DFT results

Compound  Space group  System  Method  Remark  Result
A-lanthanum oxide  -  substitutional Hf on the La site paired with a H interstitial defect, charge 0, at a 4-fold site of O, Cs symmetry, local vibrational mode: the 5th highest of 5, mostly of atoms other than the defect's H  r²SCAN  its lab check passed, but had no case like this; may lie within the host's longitudinal optical band  harm. freq. 559 cm-1
3C-silicon carbide  -  substitutional B on the Si site, spin state with total moment 1 μB for defect charge 0 and 0 μB for defect charge -1  HISS + one-dimensional multiphonon theory with HSE06 coupling  the carrier changes its orbital on the way; from an extrapolated curve; near or past the s-wave limit, so it only shows fast capture; such values missed their lab check badly, and real capture can be far faster  direct MPE hole capture cross section at 300 K (initial charge -1) 7.2e-13 cm²
zincblende gallium arsenide  -  substitutional Be on the Ga site paired with substitutional O on the As site, -1 charge state, S = 1/2, symmetry close to Cs  r²SCAN on HSE06 geometries  this charge is never the stable one  N↑ − N↓ summed over all As atoms 0.32 electrons; N↑ − N↓ summed over all Be atoms 0.01 electrons; N↑ − N↓ summed over all Ga atoms 0.59 electrons; N↑ − N↓ summed over all O atoms 0.08 electrons
tantalum hemicarbide (Ta$_2$C)  P-3m1, #164  vacancy-mediated migration of Na, replacing tantalum, with a tantalum-site vacancy as its partner  RPBE on r²SCAN geometries  not checked against measurements; activation energies built on it missed their lab check  activation energy for migration within the (001) plane 3.99 eV; upper limit on the migration energy for diffusion in all three dimensions 6.55 eV; highest transition-state energy among the impurity hops, referenced to the ground-state impurity–vacancy complex 2.50 eV
Co diffusion along the (11-23)[1-100] symmetric tilt grain boundary in hcp Ru  -  -  r²SCAN  this method missed its lab check  substitutional cobalt energy relative to the most stable cobalt state there 0.00 eV; E(Co_Ru + V_Ru pair) − E(most stable Co state there) 1.50 eV; relative energy of the Co interstitial or interstitialcy, referenced to the most stable Co state there 1.10 eV
wurtzite gallium nitride  -  substitutional Cd on the Ga site paired with the Ga vacancy, M$_{tot}$ = 2 μ_B at q = 0, M$_{tot}$ = 3 μ_B at q = -1, metastable state at q = 0  HISS  the same atoms are lower as another defect; may be a broken-symmetry spin state; the spin is unsure  generalised configuration coordinate offset ΔQ between the 0 and -1 charge states 1.88 amu^½ Å; ΔR$_{max}$ between charge states 0 and -1 0.15 Å
rock-salt MgO with 1 B for Mg and 1 Li for Mg in 16 formula units  -  lowest arrangement found, stress-free, space group Cm  r²SCAN+rVV10  not checked against measurements  computed electronic band gap 5.17 eV
CuAl2  I4/mcm  K on Al's site, rich limits set by the pure elements or spontaneous vacancies, ignoring other compounds  RPBE on r²SCAN geometries  not checked against measurements  dissolution energy of K from bulk K (Cu-rich) 2.42 eV; dissolution energy of K from bulk K (Al-rich) 2.64 eV
α-cristobalite SiO$_2$(101) with a single-silanol density of 4.9 nm⁻²  -  reaction B-O-H* + SiH3(NiPr2) → B-O-SiH3* + HNiPr2 (next cycle's ligand exchange; following O-H* + BCl3 → O-BCl2* + HCl and then O-BCl2* + H2O → O-BCl(OH)* + HCl and then O-BCl(OH)* + H2O → O-B(OH)2* + HCl; the grafted B is bonded to one O of the surface), in-plane supercell area of 1.63 nm²  RPBE//r²SCAN+rVV10  r2SCAN+rVV10 missed its lab check on barriers  E(TS) − E(adsorbed reactants) 0.25 eV; energy of the transition state with respect to the infinitely separated reactants 0.61 eV; reverse barrier from the adsorbed products 0.63 eV; effective barrier with desorption included (largest climb from any state to a later one along the reaction path) 0.61 eV
the transition state for diffusion of O into the Ni-terminated δ-Ni2Si(100) surface  -  axes b < a < c, 1.9 O atoms/nm², between its most stable site up to 2.15 Å deep and that 2.15 to 4.3 Å deep  rev-vdW-DF2  -  Δz of O from the topmost clean-surface atoms (positive outward) -3.53 Å; shortest O–Si distance 1.65 Å; shortest O–Ni distance 1.89 Å; AIM atomic charge q_O -1.33 e
hydroxylated wurtzite ZnO(10-10) with 3.0 terminal OH, 3.0 bridging OH and 3.0 H$_2$O per nm²  -  N atom (in C6H18N3Sn; bonded to 2 C and Sn; accepting an H bond from O) of the adsorbed product of the step O-H* + Sn(NMe2)4 → O-Sn(NMe2)3* + HNMe2, coverage = 0.75/nm2  HSE06 ΔSCF on r²SCAN+rVV10 geometries  not checked against measurements; the product may have lower forms  ΔBE(N 1s) relative to N bound to 2 C and Sn in TDMASn vapor -0.30 eV
diffusion of the interstitial F along the Σ3 (111)[1-10] symmetric tilt grain boundary in CsCl-type NiAl  -  -  PBEsol  not checked against measurements; some host atoms leave their sites in the lowest form  segregation energy of the defect from the NiAl lattice interior (negative = trapped at the boundary) -1.50 eV
amorphous-phase In$_2$O$_3$  -  In atom (bonded to 6 O at 2.07 to 2.27 Å), sample 7, generated by quenching, no defect introduced  r²SCAN with semicore states  such values missed their lab check, which had only other elements; a learned potential made the glass  C_Q(¹¹⁵In) 99 MHz
amorphous In-Ga-Zn oxide (In:Ga:Zn = 2:1:3)  -  In atom (bonded to 5 O at 2.09 to 2.19 Å), defect-free, quenched sample 7  LAK on r²SCAN geometries  such values missed their lab check, which had only other elements; a learned potential made the glass  C_Q(¹¹⁵In) 147 MHz
a-InZnO (In:Zn = 1:3)  -  Zn atom (bonded to 4 O at 1.89 to 2.10 Å), sample 6, generated by quenching, no defect introduced  LAK on r²SCAN geometries  such values missed their lab check; a learned potential made the glass  ⁶⁷Zn quadrupole coupling C_Q (eQV_zz/h) -28.0 MHz
a-InGaZnO (In:Ga:Zn = 1:3:6)  -  O atom (bonded to 4 Zn; 3.06 Å from the defect) at an O vacancy holding one H (charge -1; as H on metal; the missing O was bonded to 1 In, 1 Ga and 2 Zn; nearest metals Zn at 1.5 Å, Ga at 1.7 Å, Zn at 2.0 Å, In at 2.6 Å and Ga at 3.5 Å)  r²SCAN  such values missed their lab check; a learned potential made the glass; metals trap two of the electrons, and in HSE06 such forms are almost never as stable as charge +1  ¹⁷O NMR quadrupolar coupling parameter C_Q -0.85 MHz; asymmetry parameter of the nuclear quadrupole interaction 0.76
interstitial H near the nitrided SiO$_2$/4H-SiC(11-20) interface  -  host a-SiO$_2$, depth from interface 1: 1.4 Å, bonded neighbors: 1 N at q = +1, 1 Si at q = -1  HISS  one site in one model; its depth differs with its charge; the same calculation in HSE06 missed its lab check  E$_t$ − E$_v$ (+1/-1), 4H-SiC 3.01 eV
H-terminated Si(100)-(2×1) with one H per dimer atom  -  reaction Si-H* + Zr(NEtMe)4 → Si-Zr(NEtMe)3* + HNEtMe (ligand exchange on a hydrogen-ended surface), in-plane supercell area of 1.18 nm²  HSE06-D3(BJ)//r²SCAN+rVV10  not checked against measurements; crowded by its periodic images; the saddle covers only part of the step  E(TS) − E(adsorbed reactants) 0.48 eV; energy of the transition state with respect to the infinitely separated reactants -0.48 eV; reverse barrier from the adsorbed products 0.40 eV
a-GaZnO (Ga:Zn = 1:5)  -  Zn atom (bonded to 4 O at 1.93 to 2.15 Å), sample 5, generated by quenching, no defect introduced  LAK on r²SCAN geometries  such values missed their lab check; a learned potential made the glass  ⁶⁷Zn quadrupole coupling C_Q (eQV_zz/h) 25.2 MHz
reaction Mo(CH2CHCH2)Cp(CO)2* → Mo(CH2CHCH2)(CO)2* + (Cp)* on Mo(110) precovered with 4.6 O per nm²  -  in-plane cell area 1.75 nm²  harmonic transition-state theory on rev-vdW-DF2  this method missed its lab check on clean surfaces' barriers; the barrier may be too high, as the path starts above the reactants' lowest state; any barrier to entering the layer is left out; DFT didn't follow the whole path; may be too fast, as any rise to the separated fragments isn't counted  base-10 logarithm of the reaction probability per incident gas molecule at 300 °C, if not blocked by the layer 0.0
nickel monosilicide (NiSi)  Pnma, #62  Al–N complex, with Al substituting for Si and N sitting off-center in the Ni vacancy,, MnP structure, supercell of 96 lattice sites, interatomic distance 4.05 Å, site-to-site distance 3.48 Å, 1 shared host neighbour(s), N bonded to 3 Si and 1 Ni  r²SCAN  -  minimum N-Si distance 1.80 Å; N off-site displacement 1.03 Å
Nb2N  P-31m  Ca migration by the vacancy mechanism, on Nb's site, paired with a vacancy of Nb, rich limits set by the pure elements or spontaneous vacancies, ignoring other compounds  PBEsol on r²SCAN geometries  the same calculation in r2SCAN missed its lab check; diffusion in real samples may be far faster  diffusion activation energy at the equilibrium vacancy concentration under Nb-rich conditions 6.46 eV; diffusion activation energy at the equilibrium vacancy concentration under N-rich conditions 4.85 eV
scandium trialuminide (Al$_3$Sc)  Pm-3m, #221  Mo randomly substituted for Sc, 12.0 defects per 100 lattice sites, i.e. 48% of the Sc sublattice  PBEsol  -  ρ$_{calc}$ 3.92 g/cm^3; (V − V$_{perfect}$)/V$_{perfect}$ at equal number of lattice sites (uncertainty ≥ 0.5 pp) -6.0 %
B-substituted Ge dangling-bond site (two Ge and one O back-bonds) near the GeO$_2$/Ge(001) interface  -  in the germanium, 0.8 Å away from interface 1  HSE06  one site in one model  net spin polarization N↑ − N↓ in charge state 0 0.00 μB; nearest-neighbor distance of the B atom, to O, charge state 0 1.313 Å; intrinsic atomic orbital (IAO) partial charge of B in charge state 0 0.12 e
the reaction SiClOCH(CH3)2* → CH3CH(CH3)O* + SiCl* on Si/Ti-terminated C54-TiSi2(131) (axes a < b < c)  -  -  r²SCAN+rVV10//rev-vdW-DF2  the same calculation in rev-vdW-DF2 missed its lab check  intrinsic activation energy of the surface step, from the adsorbed reactant 0.52 eV
MoF$_6$ adsorbed at the bare (110) facet of InP  -  coverage 0.68 × 10¹⁴ cm⁻², molecular state  ωB97M-V//r²SCAN+rVV10  the same calculation in r2SCAN+rVV10 missed its lab check  E$_{ad}$ (negative values indicate attraction to the surface) -1.06 eV
N vacancy with added H and F near the interface of Si3N4 on the polar faces of GaN  -  Ga-face GaN(0001)/Si$_3$N$_4$, interface no. 1, 1.4 Å on the GaN side  HSE06  one site in one model; not checked against measurements  fixed-charge (q = +3) binding energy relative to free H and F atoms, positive if bound 9.52 eV; fixed-charge (q = +2) binding energy relative to free H and F atoms, positive if bound 7.70 eV; fixed-charge (q = +1) binding energy relative to free H and F atoms, positive if bound 6.31 eV; binding energy (positive if bound) relative to a free H atom and a free F atom (Fermi level at the VBM of GaN) 9.52 eV; binding energy (positive if bound) relative to a free H atom and a free F atom (Fermi level at mid-gap of GaN) 7.20 eV
(-201) surface of θ (C2/m) Al2O3  -  water chemical potential of -1.5 eV referenced to the isolated H2O molecule at 0 K, most stable termination found  r²SCAN+rVV10  this method missed its lab check  surface energy per unit area 1.20 J m⁻²
bare (111) surface of cubic bixbyite Y$_2$O$_3$  -  surface O atom (bonded to 3 Y, and to Mo of the adsorbate; 0.1 Å above the adsorbate-free surface's top heavy atom) beside intact adsorbed MoO2Cl2, coverage = 0.52/nm2  r²SCAN+rVV10  partly dissociated, with a bond stretched by over 18%; at best metastable, as a reacted form is lower  smallest bond length d(O–Y) 2.51 Å; length of the longest oxygen–yttrium bond 2.55 Å; interatomic distance of the O-Mo bond (substrate to adsorbate) 1.84 Å
[SbOF$_3$(OH)$_2$]²⁻ + 2 H⁺ + 2 e⁻ ⇌ [SbF$_3$(OH)$_2$]²⁻ + H$_2$O couple in water  -  -  r²SCAN-D4/SMD//B3LYP-D4 with no outer waters  the same calculation in ωB97M-V/SMD missed its lab check; the method's mean absolute error on like measurements is 0.26 V  E⁰ vs. standard hydrogen electrode 0.39 V
a-GaZnO (Ga:Zn = 1:1)  -  O atom (bonded to 2 Ga and 1 Zn at 1.83 to 1.98 Å), sample 4, generated by quenching, no defect introduced  LAK on r²SCAN geometries  such values missed their lab check; a learned potential made the glass  ¹⁷O NMR quadrupolar coupling parameter C_Q 4.03 MHz
a shorted capacitor of wurtzite AlN (0001) between Pt(111) electrodes  -  8 cation planes thick, fcc Pt strained to fit the film, abrupt single-domain model, with 1/3 H added for each outermost cation at its top interface  r²SCAN+rVV10  not checked against measurements; an electrode reconstructed; such voltages were far off in lab checks, mostly with the wrong sign  internal bias voltage at zero displacement field (top minus bottom electron barrier height) -0.13 V